Simulation summary

Within r2SCAN with a full core hole, an O atom (neighbours Ga at 1.86 Å (which has 4 O), In at 2.20 Å (6 O), In at 2.22 Å (5 O), In at 2.29 Å (5 O)) in underdense amorphous InGaZnO$_4$ of density 5.53 g/cm³ (quenched structure 1, no defects, broadening of 1 eV, energy axis shifted so the ZnO peak matches experiment) (remark: such values missed their lab check; a learned potential made the glass) is found to have an O K-edge XANES onset energy at σ = 0.25 Mb of 531.97 eV, an O K-edge XAS intensity-weighted average energy (IWAE, 528–548 eV) of 538.55 eV, an O K-edge XAS peak position (1st of 3 peaks) of 533.6 eV, an O K-edge NEXAFS peak energy (2nd peak out of 3) of 537.4 eV and an energy of the 3rd of 3 peaks in the O K-edge XAS spectrum of 539.4 eV.

The reaction O-H* + MoCl5 → O-MoCl4* + HCl at a full inhibitor layer of pivalic acid (bound by tBuCOOH + OH* → C5H9O2* + H2O; 2.8 per nm²), less one molecule per cell, on amorphous SiO$_2$ with 4.1×10¹⁴ OH/cm² (1.45 nm² slab cell, gas phase at 10 Pa) was studied in transition-state theory on HSE06-D3(BJ)//r2SCAN+rVV10 (remark: not checked against measurements; one patch of a glass that a learned potential made; the slab has a lower form; with estimated vibrations), where its log₁₀ of the net reaction rate per surface site (s⁻¹) at 250 °C, side reactions ignored equals -0.4, its log₁₀ of the net reaction rate per surface site (s⁻¹) at 400 °C, side reactions ignored equals -0.4 and its log₁₀ of the net reaction rate per surface site (s⁻¹) at 550 °C, side reactions ignored equals -0.4.